## tetragonal SrAgGa6(100) surface (P4/mmm), terminated by 4 Ga over SrAgGa2
DFT (r2SCAN) results
electron work function: 4.59 eV

## orthorhombic TlAgTe(101) surface (Pnma), terminated by Tl over Tl and Te
r²SCAN+rVV10 results
surface energy: 0.42 J m-2